DFT results

Compound, Space group, System, Functional, Remark, Shortest distance from Nb to another atom [Å]
Na₂TaNbO₆, "P4/mmm, No. 123", at a pressure of 12 GPa, r2SCAN, doubtful, 1.937